SiO2 (amorphous, free surface OH: 1.4 nm⁻²), etch step (*O)3Si(OH) + HF(g) + NH3(g) → (*O)3SiF + H2O(g) + NH3(g) (HF replacing OH, with NH3 as the proton's relay), at the Si that starts bonded to O at 1.62, O at 1.63, O at 1.65 and O at 1.66 Å, whose 1.62 Å bond breaks, 1.45 nm² cell; r²SCAN+rVV10 (remark: not checked against measurements; one patch of a glass that a learned potential made; one site of one small amorphous model; the surface is metastable, as it has a lower form); co-adsorption energy of both molecules before reaction (negative if bound): -1.51 eV; reaction energy (from the separated reactants to the separated products): -0.40 eV; reaction energy (from the separated reactants to the adsorbed products, before desorption): -0.99 eV; desorption energy of both gaseous products: 0.60 eV